Simulation summary

gaseous GeF3(NH2)⁻, doublet, anion of: aminotrifluorogermane by ωB97X-D3(BJ) => largest F–Ge–N bond angle 108 deg